{"compound": "Pca2₁ Hf0.25Zr0.75O2 with 6.25% Ti on the cation sites", "system": "stress-free, one quasi-random Zr23Hf7Ti2O64 cell", "method": "LDA", "remark": "not checked against measurements", "K_VRH [GPa]": 219, "G_H [GPa]": 110}
{"compound": "adsorbed Bi monomer on fully H-capped Si(111) (one H per topmost Si)", "method": "r2SCAN+rVV10", "remark": "this method missed its lab check on metal adatoms; it has partly or wholly broken a bond of the surface", "atomic adsorption energy with respect to the isolated atom (negative means binding) [eV]": -1.094}